Simulation summary

Task: estimate the vdW-DF-C09 result for RhNiZn2 (space group Fm-3m).
Answer: density of states N(E) averaged over approximately E_F ± 0.4 eV 0.408 states/eV per atom